Fr5BrClI3 (Cm) by HSE06 hybrid DFT → mean Br–neighbor distance (6 nearest neighbors) 3.788 angstrom, mean Cl–neighbor distance (6 nearest neighbors) 3.701 angstrom